Simulation summary

Sc4Au2AgGa (R-3m), neutral Ga_Ag center, relative to the pure elements, supercell of 32 atoms by rev-vdW-DF2 (remark: doubtful: it includes the strain energy of another functional's geometry) -> formation energy -0.6 eV
GaAl4P4Sb (Cm), neutral P vacancy (site 2 of 4), 30-atom cell, from the pure elements by DFT-PBEsol -> formation energy 3.4 eV
KLiSO4 (P63), neutral v_O center (2-fold site), calculated in a cell of 42 atoms by DFT-r2SCAN -> largest shift of a host atom 0.343 Å
Sc4IrCo2 (R-3m), Zn_Co center, substitution level 1/8 by DFT-r2SCAN -> density of states within about 0.4 eV of the Fermi level 0.559 states/eV per atom
La3CoGa3Sn2 (P-62m), (10-10) surface, 19.2 Å film by DFT-r2SCAN -> surface energy 0.8 J/m2
Cd4ZnSe4S (P1) by DFT-HSE06 -> calculated band gap 1.7 eV
LaYNi2Ge4 (1 1 0) (Amm2), 5.9 Å thick by DFT-PBEsol -> work function 3.9 eV
cotunnite-type CaF2, Er_Ca center, substitution level 1/8 by DFT-HSE06 (remark: doubtful) -> calculated widest gap near the Fermi level 1.796 eV; vs experiment: undoped CaF2 (Fm-3m): band gap 11.8 eV
Ti3SiC (Pnma) by DFT-PBEsol -> elastic Debye temperature 705.9 K
SrMg4AgZn2 (R-3m), Au_Ag center, substitution level 1/4 by DFT-r2SCAN -> lattice constant a 4.657 Å, mean distance from the doped site to its 8 nearest neighbours 2.758 Å, change in volume per atom -0.066 %
Cu2Ga6AsP3Te4 (Fmm2) by DFT-HSE06 -> energy of mixing from CuGa3As2Te2 and CuGa3P2Te2 in the P-4m2 structure 0.909 meV/atom
MgCdZn4S6 (R3m), neutral Cd vacancy, 48-atom cell, from the pure elements by DFT (LDA) (remark: doubtful: it includes the strain energy of another functional's geometry) -> formation energy 3.9 eV